## ZrO₂(1̄11) (monoclinic, clean surface), surface Zr atom (bonded to 6 O, and to O of the adsorbate; 1.1 Å below the adsorbate-free surface's top heavy atom) beside reacted SOCl2 (split into ClOS (on O and Zr) and Cl (on Zr)), adsorbate coverage of 0.75 per nm²
r2SCAN+rVV10 results
remark: other products may be lower
shortest bond length Zr-O: 2.06 Å
longest bond length Zr-O: 2.26 Å
bond length Zr-O (to the adsorbate): 2.43 Å